DFT results

formula	space group	system	theory	remark	calculated VBM–CBM gap [eV]
CoMn	R-3m	-	LDA	doubtful	0.00
ordered Cd0.5Zn0.5O	P-4m2	+1.5% [100] uniaxial strain	HSEsol	-	1.31
MgCu2Se2	P-4m2	-	LDA	-	0.00
MoTl2B2	Imm2	-	PBEsol	-	0.00